First-principles data

compound & system & method & remark & ΔE$_{B}$(In 1s, initial state) with respect to the pristine-film In average [eV] & initial-state contribution to the In 1s binding energy shift, referenced to the same atom with no defect present [eV] \\
\hline
a-In–Ga–Zn–O with cation ratio In:Ga:Zn = 10:1:1 & In atom (with a share of the trapped electrons; neighbours O at 2.17, 2.20, 2.25 and 2.27 Å; nearest metal In at 2.98 Å; 1.91 Å from the defect) at an O vacancy holding one H (charge -1; as H on metal; the missing O was bonded to 4 In; nearest metals In at 1.7 Å, In at 1.9 Å, In at 2.6 Å, In at 2.6 Å and In at 4.0 Å) & DFT-r2SCAN & not checked against measurements; a learned potential made the glass; it may ionize in a larger cell; metals trap two of the electrons, and in HSE06 such forms are almost never as stable as charge +1; without the cell's charged background, about 0.2 eV higher per unit of positive charge; with the core hole its sign may differ & 0.42 & 0.23 \\
a-In–Ga–Zn–O with cation ratio In:Ga:Zn = 2:1:1 & In atom (bonded to 5 O; 2.69 Å from the defect) at interstitial H (charge +1; as a hydroxyl; nearest metals Zn at 2.6 Å, In at 2.7 Å, In at 3.0 Å, In at 3.0 Å and In at 3.0 Å) & DFT-r2SCAN & not checked against measurements; a learned potential made the glass; includes a lasting rearrangement of the glass; without the cell's charged background, about 0.2 eV higher per unit of positive charge; with the core hole its sign may differ & 0.03 & -0.31 \\
amorphous In-Zn mixed oxide with a molar In-to-Zn ratio of 5:1 & In atom (bonded to 5 O; 3.42 Å from the defect) at interstitial H (charge -1; as H on metal; nearest metals Zn at 1.7 Å, In at 1.9 Å, In at 2.3 Å, In at 3.1 Å and In at 3.4 Å) & DFT-r2SCAN & not checked against measurements; a learned potential made the glass; usually not the lowest form at this charge; without the cell's charged background, about 0.2 eV higher per unit of positive charge; with the core hole its sign may differ & -0.06 & -0.01 \\
amorphous In-Ga mixed oxide with a molar In-to-Ga ratio of 3:1 & In atom (bonded to 6 O; 2.60 Å from the defect) at interstitial H (charge +1; as a hydroxyl; nearest metals In at 2.4 Å, In at 2.6 Å, In at 2.6 Å, In at 2.8 Å and In at 2.9 Å) & DFT-r2SCAN & not checked against measurements; a learned potential made the glass; without the cell's charged background, about 0.2 eV higher per unit of positive charge; with the core hole its sign may differ & 0.08 & 0.05 \\
a-In–Ga–Zn–O with cation ratio In:Ga:Zn = 4:1:1 & In atom (bonded to 6 O; 3.34 Å from the defect) at interstitial H (charge +1; as a hydroxyl; nearest metals Ga at 2.6 Å, In at 2.6 Å, In at 2.8 Å, In at 3.0 Å and In at 3.3 Å) & DFT-r2SCAN & not checked against measurements; a learned potential made the glass; the structure isn't a minimum in HSE06; includes a lasting rearrangement of the glass; without the cell's charged background, about 0.2 eV higher per unit of positive charge; with the core hole its sign may differ & -0.26 & 0.19 \\
amorphous InGaZnO4 of low density (5.53 g/cm³) & In atom (bonded to 5 O; 3.88 Å from the defect) at an O vacancy with one H 4.3 Å away (charge +1; as H on metal; the missing O was bonded to 3 Ga and 1 Zn; the metals nearest to the vacant site are Ga at 2.1 Å, Zn at 2.2 Å, Ga at 2.4 Å, Ga at 2.5 Å and Ga at 3.1 Å) & DFT-r2SCAN & not checked against measurements; a learned potential made the glass; the structure isn't a minimum in HSE06; without the cell's charged background, about 0.2 eV higher per unit of positive charge; with the core hole its sign may differ & -0.10 & 0.29 \\
amorphous In-Ga mixed oxide with a molar In-to-Ga ratio of 2:1 & In atom (bonded to 5 O; 3.57 Å from the defect) at an O vacancy holding two H (charge +2; as one H on metal and a hydroxyl; the missing O was bonded to 2 In and 1 Ga; nearest metals Ga at 1.9 Å, In at 2.2 Å, In at 2.2 Å, In at 3.4 Å and In at 3.7 Å) & DFT-r2SCAN & not checked against measurements; a learned potential made the glass; without the cell's charged background, about 0.2 eV higher per unit of positive charge; with the core hole its sign may differ & 0.59 & 0.03 \\
amorphous In2O3 & In atom (bonded to 6 O; 3.46 Å from the defect) at an O vacancy (charge +2; the missing O was bonded to 4 In; nearest metals In at 2.1 Å, In at 2.1 Å, In at 2.6 Å, In at 3.0 Å and In at 3.5 Å) & DFT-r2SCAN & not checked against measurements; a learned potential made the glass; without the cell's charged background, about 0.2 eV higher per unit of positive charge; with the core hole its sign may differ & 0.04 & 0.19 \\
amorphous In-Zn mixed oxide with a molar In-to-Zn ratio of 1:2 & In atom (bonded to 5 O; 3.94 Å from the defect) at an O vacancy (charge +2; the missing O was bonded to 2 In and 2 Zn; nearest metals Zn at 2.1 Å, Zn at 2.3 Å, In at 2.4 Å, In at 2.4 Å and Zn at 2.8 Å) & DFT-r2SCAN & not checked against measurements; a learned potential made the glass; includes a lasting rearrangement of the glass; without the cell's charged background, about 0.2 eV higher per unit of positive charge; with the core hole its sign may differ & -0.03 & -0.09 \\
amorphous In-Ga mixed oxide with a molar In-to-Ga ratio of 1:5 & In atom (bonded to 6 O; 2.43 Å from the defect) at an O vacancy holding two H (charge +2; as one H on metal and a hydroxyl; the missing O was bonded to 3 Ga; nearest metals Ga at 1.9 Å, Ga at 2.2 Å, Ga at 2.3 Å, In at 3.5 Å and Ga at 3.7 Å) & DFT-r2SCAN & not checked against measurements; a learned potential made the glass; without the cell's charged background, about 0.2 eV higher per unit of positive charge; with the core hole its sign may differ & 0.34 & 0.28 \\
a-In–Ga–Zn–O with cation ratio In:Ga:Zn = 2:1:2 & In atom (bonded to 5 O; 3.65 Å from the defect) at an O vacancy with one H 3.2 Å away (charge -1; as H on metal; the missing O was bonded to 1 In, 1 Ga and 2 Zn; the metals nearest to the vacant site are Ga at 1.5 Å, In at 1.9 Å, Zn at 2.2 Å, In at 3.0 Å and In at 3.6 Å) & DFT-r2SCAN & not checked against measurements; a learned potential made the glass; metals trap two of the electrons, and in HSE06 such forms are almost never as stable as charge +1; without the cell's charged background, about 0.2 eV higher per unit of positive charge; with the core hole its sign may differ & 0.27 & 0.07 \\
amorphous In-Ga mixed oxide with a molar In-to-Ga ratio of 1:2 & In atom (bonded to 5 O; to 6 O without the defect; 2.34 Å from the defect) at an O vacancy (charge 0; the missing O was bonded to 2 In and 1 Ga; nearest metals Ga at 1.5 Å, In at 1.8 Å, In at 2.3 Å, Ga at 3.4 Å and Ga at 3.4 Å) & DFT-r2SCAN & not checked against measurements; a learned potential made the glass; with the core hole its sign may differ & 0.43 & 0.62 \\